Calculated properties

tetragonal zircon BiVO4 (I4_1/amd) / HSE06 / calculated direct band gap: 3.74 eV / calculated E_gap with SO coupling: 3.47 eV
AlGeO3 (P-31m) / HSE06 / calculated energy band gap: 4.99 eV
Ni5Cu2Sb (I4/mmm), (0 0 1) surface plane, without spin polarization / r²SCAN+rVV10 / surface energy: 2.17 J m-2
WC-type ZrSe (P-6m2) / PBEsol / calculated energy band gap: 0.00 eV
RbCu2TaSe4 (Ama2) / r²SCAN+rVV10 / E_form: -0.85 eV atom⁻¹
Ca3AlN3 (P6_3/m) / HSE06 / calculated direct band gap: 1.78 eV
ZnAl (R-3m) / r²SCAN+D4 / bulk modulus: 94 GPa
spinel Ni2GeO4 / r²SCAN / largest local moment: 1.65 Bohr magnetons / saturation magnetization: 0.00 T / energy by which FM order is favored over the best competing order: -5 meV per magnetic atom [expt.: ordered moment 2.2 μB (spinel, for Ni, neutron diffraction)]
Mn2CoB2 (P4/mbm) / Meep, on r²SCAN / extinction ratio of the wire grid at 365 nm: 30.1 dB / wire grid polarizer transmission (365 nm): 66 %
SrPdSnSb (Cmcm) / r²SCAN+rVV10 / D_calc: 6.92 g/cm^3 / E_compound − E_competing phases: 58 meV per atom / energy of cohesion: 3.95 eV atom⁻¹ / electronic density of states at the Fermi level N(E_F): 0.45 per eV per atom
Hf4N5 (I4/m) / r²SCAN / net magnetization: 0.00 μB per atom
NaLaTiO4 (P4/nmm) / r²SCAN / net magnetization: 0.00 μB per atom